| formula | symmetry | case | functional | remark | result | experiment |
|---|---|---|---|---|---|---|
| Ni dissolved interstitially in amorphous silicon nitride SiN:H with 20% H | - | mean over the most stable site of each cell | HSE06 on r2SCAN geometries | not checked against measurements; the glass is a bond-switching model; the guest binds to a flaw of the glass in some cells | (2+/+) charge transition level above the VBM 1.32 eV; (0/-) charge transition level above the VBM 3.09 eV | - |
| W-for-Se substitution in a freestanding 2H-phase WSe2 monolayer | - | - | r2SCAN+rVV10 | such values missed their lab check | (2+/+) charge transition level above the VBM -0.53 eV; (2+/+) charge transition level below the CBM 2.23 eV; position of the +2/+1 defect transition level relative to E_vac -5.87 eV; (+/0) charge transition level above the VBM 0.53 eV; (+/0) charge transition level below the CBM 1.17 eV; position of the +1/0 defect transition level relative to E_vac -4.81 eV | - |
| zinc-blende InAs | F-43m | interstitial Cu | HSE06 + a hydrogenic model with r2SCAN's band mass | a lower state may be missing; spin-orbit coupling matters here, and is left out; less sure for a partly filled d or f shell; this method missed its lab check | (+/0) charge transition level above the VBM 0.43 eV; (+/0) charge transition level below the CBM 0.00 eV | - |
| Ta3N5 | Cmcm | interstitial Ru | G0W0 from r2SCAN + r2SCAN relaxation energies | a lower state may be missing; less sure for a partly filled d or f shell; a charge may not be stable; an unsure finite-size correction; not converged with the cell's size; not checked against measurements | (6+/5+) charge transition level above the VBM -0.17 eV; (5+/4+) charge transition level above the VBM 0.04 eV | - |
| MgO | - | Pb incorporated on the Mg sublattice | G0W0 from r2SCAN + r2SCAN relaxation energies | spin-orbit coupling matters here, and is left out; an unsure finite-size correction; the host's gap may be too narrow; not converged with the cell's size; not checked against measurements | (2+/+) charge transition level above the VBM 3.45 eV | - |
| substitutional nitrogen impurity (N_O) in an amorphous oxide of In and Zn in the atomic ratio 1:5 | - | at the oxygen site bound to zinc at 2.00 and 2.11 Å and to indium at 2.15 and 2.21 Å prior to defect formation | r2SCAN meta-GGA | a learned potential made the glass; not checked against measurements, and a related check on crystals missed; one site in one model | (+/-) charge transition level above the VBM 0.83 eV | - |
| Ru-for-Mo substitution in a freestanding 2H-phase MoTe2 monolayer | - | - | r2SCAN+rVV10 with spin–orbit coupling | such values missed their lab check | (2+/+) charge transition level above the VBM -0.42 eV; (2+/+) charge transition level below the CBM 1.45 eV; position of the +2/+1 defect transition level relative to E_vac -5.36 eV; (+/0) charge transition level above the VBM 0.26 eV; (+/0) charge transition level below the CBM 0.78 eV; position of the +1/0 defect transition level relative to E_vac -4.68 eV | - |
| 2V_S (adjacent, same sublayer) in free-standing monolayer 1T-ZrS2 | - | - | dielectric-dependent range-separated hybrid r2SCAN | a shallow level, mostly set by the cell's size; depends on the cell's size; an unsure charge correction; such values missed their lab check | (2+/+) charge transition level above the VBM 1.86 eV; (2+/+) charge transition level below the CBM 1.00 eV; position of the +2/+1 defect transition level relative to E_vac -5.65 eV | - |
| bixbyite In2O3 | - | P incorporated on the O sublattice, net magnetization 1 μB (q = +2), 0 μB (q = +1) | r2SCAN meta-GGA | it has rearranged away from the named sites; one charge is never the lowest (negative U); this method missed its lab check | (2+/+) charge transition level above the VBM 0.91 eV; (2+/+) charge transition level below the CBM 0.76 eV | - |
| CO on P's site in free-standing monolayer phosphorene | - | - | dielectric-dependent range-separated hybrid r2SCAN | such values missed their lab check | (0/-) charge transition level above the VBM 1.15 eV; (0/-) charge transition level below the CBM 1.00 eV; position of the 0/-1 defect transition level relative to E_vac -4.61 eV | - |
| InGaZnO4 | P2/m | Pt on Ga's site, with its cations ordered, net spin 1 μB at charge 0 and 0 μB at charge -1 | DD-r2SCAN | - | (0/-) charge transition level above the VBM 2.96 eV; (0/-) charge transition level below the CBM 1.12 eV | - |
| 4H-SiC | - | vacant C site, at the k site of C, total magnetic moment 1 μ_B for q = -1 and 0 μ_B for q = -2 | DD-r2SCAN | one charge is never the lowest (negative U); this level is far from its measurements | (-/2-) charge transition level above the VBM 2.90 eV; (-/2-) charge transition level below the CBM 0.61 eV | - |
| ZnTe | - | interstitial Ti atom | r2SCAN+rVV10 with HSE06 band edges | a lower state may be missing; spin-orbit coupling matters here, and is left out; less sure for a partly filled d or f shell | (2+/+) charge transition level above the VBM 0.74 eV; (2+/+) charge transition level below the CBM 1.58 eV | - |
| rhombohedral AlF3 | - | As incorporated on the F sublattice | HSE06 hybrid DFT | a charge may not be stable; the host's gap may be too narrow | (4+/3+) charge transition level above the VBM 3.46 eV; (4+/3+) charge transition level below the CBM 7.08 eV; (3+/2+) charge transition level above the VBM 3.59 eV; (3+/2+) charge transition level below the CBM 6.94 eV | - |
| O_i in a-In-Ga-Zn-O (In:Ga:Zn = 1:4:1) | - | site optimized at q = 0 to a peroxide unit, with Ga neighbors 1.95 and 2.09 Å from one O and 1.92 and 1.96 Å from the other | r2SCAN meta-GGA | a learned potential made the glass; not checked against measurements, and a related check on crystals missed; one site in one model | (0/2-) charge transition level above the VBM 0.27 eV | - |
| C-type Sc2O3 | - | interstitial Mg atom | DD-RSH-CAM | a lower state may be missing; the carriers may be the host's own; the host's gap may be too wide; this method missed its lab check | (2+/+) charge transition level above the VBM 5.80 eV; (2+/+) charge transition level below the CBM 1.48 eV; (+/0) charge transition level above the VBM 6.13 eV; (+/0) charge transition level below the CBM 1.15 eV | - |
| Cu_i in amorphous HfSiO4 | - | mean over the most stable site of each cell | r2SCAN+rVV10 on r2SCAN geometries | not checked against measurements; a learned potential made the glass | (2+/+) charge transition level above the VBM 1.19 eV | - |
| Al_i in amorphous MgSiO3 | - | mean over the most stable site of each cell | r2SCAN+rVV10 on r2SCAN geometries | not checked against measurements; a learned potential made the glass; a charge between them is left out, as it didn't stay on the guest | (3+/+) charge transition level above the VBM 2.93 eV | - |
| AlSb | - | N incorporated on the Sb sublattice | r2SCAN+rVV10 with HSE06 band edges | spin-orbit coupling matters here, and is left out | (0/-) charge transition level above the VBM 1.33 eV; (0/-) charge transition level below the CBM 0.43 eV | - |
| InN | - | Ta incorporated on the In sublattice | DD-RSH-CAM + a hydrogenic model with r2SCAN's band mass | an unsure finite-size correction; spin-orbit coupling matters here, and is left out; less sure for a partly filled d or f shell; this method missed its lab check | (2+/+) charge transition level above the VBM 0.66 eV; (2+/+) charge transition level below the CBM 0.02 eV; (+/0) charge transition level above the VBM 0.68 eV; (+/0) charge transition level below the CBM 0.00 eV | - |
| rhombohedral LiNbO3 | R3c | Mo incorporated on the Nb sublattice | HSE06 hybrid DFT | less sure for a partly filled d or f shell; a charge may not be stable; the host's gap is unsure | (+/0) charge transition level above the VBM 3.56 eV; (+/0) charge transition level below the CBM 1.67 eV; (0/-) charge transition level above the VBM 3.80 eV; (0/-) charge transition level below the CBM 1.43 eV; (-/2-) charge transition level above the VBM 4.00 eV; (-/2-) charge transition level below the CBM 1.23 eV | - |
| h-BN | P63/mmc | W on B's site | G0W0 from r2SCAN + r2SCAN+rVV10 relaxation energies | spin-orbit coupling matters here, and is left out; less sure for a partly filled d or f shell; a charge may not be stable; the host's gap may be too narrow; not converged with the cell's size; not checked against measurements | (-/2-) charge transition level above the VBM 5.82 eV | - |
| interstitial Cu in porous organosilicate glass (SiCOH) (methyl:Si ratio 2:3) | - | mean over the most stable site of each cell | DD-PBE0 on r2SCAN geometries | not checked against measurements; the glass is a bond-switching model | (2+/+) charge transition level above the VBM 2.90 eV; (+/0) charge transition level above the VBM 7.22 eV; (0/-) charge transition level above the VBM 7.26 eV | - |
| C | Fd-3m | W at a substitutional site | HSE06 hybrid DFT | spin-orbit coupling matters here, and is left out; less sure for a partly filled d or f shell; the host's gap may be too narrow | (2+/+) charge transition level above the VBM 0.41 eV; (2+/+) charge transition level below the CBM 4.89 eV; (+/0) charge transition level above the VBM 1.25 eV; (+/0) charge transition level below the CBM 4.05 eV | - |
| AlN | - | defect pair of Be incorporated on the Al sublattice and a vacant Al site, total magnetic moment 1 μB for q = +1 and 0 μB for q = 0, metastable configuration at q = 0 | r2SCAN meta-GGA | the same atoms are lower as another defect; this method missed its lab check | (+/0) charge transition level above the VBM 1.08 eV; (+/0) charge transition level below the CBM 3.82 eV | - |
| Si | - | interstitial Mg atom, most stable configuration of each charge state | r2SCAN meta-GGA | - | (2+/+) charge transition level above the VBM 0.59 eV; shift per unit pressure of the (+2/+1) defect level measured from the valence band edge, ET − EV -11 meV/GPa; pressure coefficient of EC − ε(+2/+1) -6 meV/GPa | Si (Fd-3m): defect level below the conduction band 0.25 eV (for Mg, double donor, second level, interstitial Mg, absorption and ESR) |
| Pd_S in free-standing monolayer 1T-SnS2 | - | - | dielectric-dependent range-separated hybrid r2SCAN | such values missed their lab check | (+/0) charge transition level above the VBM 1.26 eV; (+/0) charge transition level below the CBM 2.32 eV; position of the +1/0 defect transition level relative to E_vac -6.76 eV; (0/-) charge transition level above the VBM 3.30 eV; (0/-) charge transition level below the CBM 0.28 eV; position of the 0/-1 defect transition level relative to E_vac -4.72 eV | - |
| interstitial Te inside the layer in free-standing monolayer 2H-WTe2 | - | - | r2SCAN+rVV10 | an unsure charge correction; such values missed their lab check | (-/2-) charge transition level above the VBM 1.72 eV; (-/2-) charge transition level below the CBM -0.54 eV; position of the -1/-2 defect transition level relative to E_vac -3.16 eV | - |
| zinc-blende Si0.5Ge0.5 | - | interstitial vanadium atom, ordered compound, not a random alloy, M_tot(q = +1) = 4 μB, M_tot(q = 0) = 3 μB, q = 0 in a local, not global, energy minimum | HSE06 hybrid DFT | a lower electronic state was found; one charge would lose its carrier to a band | (+/0) charge transition level above the VBM 1.13 eV; (+/0) charge transition level below the CBM -0.04 eV | - |
| tetragonal BaTiO3 | P4mm | Nb incorporated on the Ti sublattice | r2SCAN with HSE06 band edges + a hydrogenic model with r2SCAN's band mass | the perfect host is probably unstable at 0 K; less sure for a partly filled d or f shell; the host's gap is unsure; this method missed its lab check | (+/0) charge transition level above the VBM 3.31 eV; (+/0) charge transition level below the CBM 0.00 eV | - |
| m-HfO2 | - | F incorporated on the O sublattice, most stable configuration of each charge state | HSE06 hybrid DFT | not checked against measurements | (+/0) charge transition level above the VBM 5.52 eV; shift per unit pressure of the (+1/0) defect level measured from the valence band edge, ET − EV 13 meV/GPa; pressure coefficient of EC − ε(+1/0) -12 meV/GPa | - |
| ordered In0.75Al0.25As | P-43m | P incorporated on the In sublattice, chemically ordered alloy | r2SCAN+rVV10 with HSE06 band edges | spin-orbit coupling matters here, and is left out | (2+/+) charge transition level above the VBM 0.58 eV; (2+/+) charge transition level below the CBM 0.46 eV; (+/0) charge transition level above the VBM 0.87 eV; (+/0) charge transition level below the CBM 0.17 eV | - |